Q: What does transition-state theory on r2SCAN+rVV10 (no better than guessing on published processes) give for the initial uptake of MoCl5 after the inhibitor 3-hexyne (100 Pa; a layer with a one-molecule gap in each cell wherever it stays) on clean Mo(110) vs. amorphous SiO2 with 4.1 OH/nm² (precursor gas at 10 Pa) (remark: this method missed its lab check on sticking probabilities; first steps on ideal surfaces, not a film's selectivity; one patch of a glass that a learned potential made; the slab has a lower form; this approach missed its lab check on selectivity; uptake on Mo(110) may be too high; uptake on SiO2 may be too low)?
A: The log10 of the relative uptake rate on Mo(110) versus SiO2 at 250 °C is 1.0, the log10 of the relative uptake rate on Mo(110) versus SiO2 at 400 °C is 1.8 and the log10 of the relative uptake rate on Mo(110) versus SiO2 at 550 °C is 2.2.